Simulation summary

## C_O with added H near the a-Al2O3/a-InGaZn4O7 interface, 1.9 Å into the amorphous InGaZn4O7 from interface 1
HISS results
remark: one site in one model; a metastable level in HSE06; the passivant doesn't stay bonded at the defect; includes a wider rearrangement of the stack; the same calculation in HSE06 missed its lab check
+4/+3 CTL referenced to the VBM of amorphous InGaZn4O7: 1.88 eV
+1/0 CTL referenced to the VBM of amorphous InGaZn4O7: 2.05 eV

## NiSi (nickel monosilicide) in Pnma, random distribution of Zn on the Si sublattice, 3.1 per 100 lattice sites, or 6% of the Si sites
r2SCAN on PBEsol geometries results
Fermi-level DOS per atom: 0.24 states/(eV atom)